{"compound": "FeRuZn6", "space_group": "Cmcm", "method": "GGA-PBEsol", "remark": "not the ground state", "average volume per atom [Å³ per atom]": 13.0}